PBE+SOC run on rutile SnO₂ (P4₂/mnm, #136), pressure: 3 GPa finished: electron effective mass m* = 0.19 m_e; vs measured: SnO2 (P42/mnm) at ambient pressure: electron mass = 0.3 m_e (density-of-states)
DFT-PBE run on TiSiC₂ (P4̄m2, #115), (110)-plane biaxial strain: -2% finished: electron effective mass m* = 0.51 m_e
DFT-PBEsol run on In₂AlP₂As (I4̄m2, #119) finished: electron effective mass m* = 0.08 m_e
DFT-PBE run on rock-salt MgO, uniaxial [001] strain of +1.6%, laterally clamped finished: electron effective mass m* = 0.34 m_e